Simulation summary

| Formula | Symmetry | Theory | Enthalpy of mixing ΔH_mix from the R-3m end members RbBrF2 and CsBrF2 [meV/atom] |
|---|---|---|---|
| Br3Cs2F6Rb | C2/m | r²SCANh | 0.302 |